DFT results

compound & space group & method & remark & result \\
\hline
LaAg$_{2}$Au$_{2}$ & I4/mmm & r2SCAN & - & per-atom electron population of the occupied Au(5d) states 9.6; gold 5d band centre (filled states only, Fermi level at zero) -4.82 eV \\
Ca$_{2}$Pt$_{4}$Ga$_{3}$Sb & P$\bar{4}$m2 & r2SCAN & - & interband ε$_{2}$ at 0.5 eV 54; interband ε$_{2}$ at 0.75 eV 44; interband ε$_{2}$ at 1 eV 41; interband ε$_{2}$ at 1.25 eV 35; interband ε$_{2}$ at 1.5 eV 31; interband ε$_{2}$ at 2 eV 15 \\
Rb$_{2}$Mg$_{3}$S$_{4}$ & Ibam & r²SCAN+rVV10 & - & splitting of the top two valence bands 0.03 eV \\
Sc$_{3}$WB$_{7}$ & Cmcm & r2SCAN & - & elastic constant C$_{44}$ 208 GPa; elastic constant C$_{55}$ 225 GPa; elastic constant C$_{66}$ 204 GPa \\
Ba3In2Ga3 & P63/mmc & r2SCAN & - & density of states at the Fermi energy 0.40 per eV per atom \\
LaYCuSi$_{3}$ & Fmmm & r2SCAN & - & per-atom electron population of the occupied Cu(3d) states 9.7; copper 3d band centre (filled states only, Fermi level at zero) -3.81 eV; per-atom electron population of the occupied Si(3p) states 3.0; silicon 3p band centre (filled states only, Fermi level at zero) -3.49 eV \\
YZnSi & P6$_{3}$/mmc & r2SCAN & - & V$_{zz}$ at the Y nucleus 0.94 ×10²¹ V/m²; Y quadrupolar asymmetry parameter η$_{Q}$ 0.00; V$_{zz}$ at the Zn nucleus 2.49 ×10²¹ V/m²; Zn quadrupolar asymmetry parameter η$_{Q}$ 0.00; absolute value of eQV_zz/h at the zinc nucleus 7.36 MHz; highest zero-field quadrupole resonance frequency of the Zn nuclei 2.21 MHz \\
Rb$_{2}$YGaSi$_{4}$O$_{12}$ & C2/c & r²SCAN + SOC & - & VB spin splitting 0.00 meV; valence-band spin-splitting constant 0.00 eV Å; conduction-band spin splitting 0.00 meV; linear spin-splitting coefficient of the conduction band 0.00 eV Å \\
NiCoTe$_{4}$ & C2/m & r²SCAN+rVV10 & - & per-atom electron population of the occupied Te(5p) states 4.2; tellurium 5p band centre (filled states only, Fermi level at zero) -3.51 eV \\
KHgBe$_{2}$F$_{8}$ & C2/m & r2SCAN & - & volume per atom 14.3 Å³ per atom \\
Hf$_{6}$Zr$_{3}$N & Cmc2$_{1}$ & r2SCAN & - & elastic constant C$_{11}$ 204 GPa; elastic constant C$_{12}$ 78.9 GPa; elastic constant C$_{13}$ 69.2 GPa; elastic constant C$_{22}$ 205 GPa; elastic constant C$_{23}$ 68.2 GPa; elastic constant C$_{33}$ 209 GPa \\
Ta$_{3}$MnGa$_{2}$C$_{2}$ & P3m1 & r2SCAN & - & average Bader charge of Ta 1.35 e; average Bader charge of Mn 0.87 e; average Bader charge of Ga -0.58 e; average Bader charge of C -1.88 e \\
Ba$_{3}$Fe$_{2}$ZrO$_{9}$ & P$\bar{3}$m1 & r²SCAN+U & metallic, and in good metals electrons carry most of the heat & B/G ratio 1.66; longitudinal wave velocity 6.50 km/s; transverse sound velocity 3.76 km/s; mean acoustic wave velocity 4.17 km/s; T$_{Debye}$ 526 K; minimal lattice thermal conductivity (k$_{min}$) 1.4 W/mK \\
C$_{13}$H$_{18}$N$_{4}$S & P$\bar{1}$ & r²SCAN+rVV10 & - & per-atom electron population of the occupied S(3p) states 4.4; band center ε_3p − E$_{VBM}$ of occupied S states -1.08 eV \\
Ce$_{2}$O$_{2}$Te & I4/mmm & r2SCAN & - & modulus of rigidity 36.0 GPa; modulus of elasticity 92.4 GPa; negative ratio of transverse to axial strain 0.28; density 6.77 g cm⁻³; bulk modulus B 69.6 GPa; Ranganathan–Ostoja-Starzewski anisotropy index 1.1 \\
Ti3NbC2P2 & P3m1 & r2SCAN & - & E$_{f}$ -1.09 eV atom⁻¹ \\
Ni5SnGe & P4/mmm & r2SCAN & - & Re ε$_{r}$ at 633 nm wavelength -7.7; ε$_{2}$ at 633 nm 18 \\
In$_{3}$AsTe$_{3}$ & Cm & r²SCAN + SOC & - & VB spin splitting 19 meV; valence-band spin-splitting constant 1.6 eV Å; conduction-band spin splitting 27 meV; linear spin-splitting coefficient of the conduction band 1.3 eV Å \\
Ta$_{2}$AuC & P6$_{3}$/mmc & r2SCAN & - & mean Ta Bader volume 12.9 Å^3; mean Au Bader volume 22.1 Å^3; mean C Bader volume 11.1 Å^3 \\
BaSnP$_{2}$Se$_{8}$ & P$\bar{3}$ & r²SCAN+rVV10 shifted to the HSE06 gap & - & calculated offset of the absorption onset above the band gap 0.52 eV; direct absorption edge (α = 10 μm⁻¹) 1.46 eV; 589 nm absorption coefficient due to k-conserving transitions 23 per μm; photovoltaic efficiency limit of a 0.5 μm film from direct optical transitions 15.2 % \\
BaAgAu$_{2}$Ga & I$\bar{4}$m2 & r2SCAN & - & R(450 nm) 55 %; R(550 nm) 64 %; R(633 nm) 64 %; R(650 nm) 66 % \\
La$_{6}$Pd$_{2}$Ga & Immm & r2SCAN & - & per-atom electron population of the occupied Ga(4s) states 1.2; gallium 4s band centre (filled states only, Fermi level at zero) -6.00 eV; per-atom electron population of the occupied Ga(4p) states 2.1; gallium 4p band centre (filled states only, Fermi level at zero) -1.45 eV \\
Rb$_{2}$Hg$_{2}$Te$_{2}$Se & C2/m & r²SCAN+rVV10 & - & E$_{f}$ -0.70 eV atom⁻¹ \\
Ca$_{2}$Cu$_{4}$Si$_{3}$P & P4mm & r2SCAN & - & L* (CIELAB colour) 69; colour parameter a* 2; b* -1; C* 2 \\
Cs$_{4}$SrSn$_{3}$Te$_{9}$ & R3 & r²SCAN+rVV10 & - & average Bader charge of Cs 0.78 e; average Bader charge of Sr 1.49 e; average Bader charge of Sn 0.78 e; average Bader charge of Te -0.77 e \\
K$_{6}$HfF$_{12}$ & R$\bar{3}$ & HSE06 & - & size of the largest magnetic moment inside any fluorine atomic sphere 0.34 μ_B \\
Mg$_{2}$Si$_{2}$AsP$_{3}$ & C2 & r2SCAN & - & average Bader charge of Mg 1.62 e; average Bader charge of Si 1.97 e; average Bader charge of As -1.56 e; average Bader charge of P -1.87 e \\
CsNa(SH)$_{2}$ & I4/m & r2SCAN & - & E$_{f}$ -0.86 eV atom⁻¹ \\
C$_{13}$H$_{12}$N$_{4}$O & P$\bar{1}$ & r²SCAN+rVV10 & - & per-atom electron population of the occupied N(2p) states 3.3; band center ε_2p − E$_{VBM}$ of occupied N states -4.34 eV \\
Pt$_{2}$Ag & P$\bar{3}$m1 & r2SCAN & - & bulk modulus K 207 GPa \\
Ba2CeReO6 & No. 12 & r²SCAN+U & - & average Bader charge of Ba 1.58 e; average Bader charge of Ce 2.25 e; average Bader charge of Re 2.34 e; average Bader charge of O -1.29 e \\
TiRhZn$_{2}$ & F$\bar{4}$3m & r2SCAN & - & per-atom electron population of the occupied Ti(3d) states 3.1; titanium 3d band centre (filled states only, Fermi level at zero) -1.87 eV; per-atom electron population of the occupied Rh(4d) states 8.5; rhodium 4d band centre (filled states only, Fermi level at zero) -2.73 eV; per-atom electron population of the occupied Zn(3d) states 10; zinc 3d band centre (filled states only, Fermi level at zero) -7.43 eV \\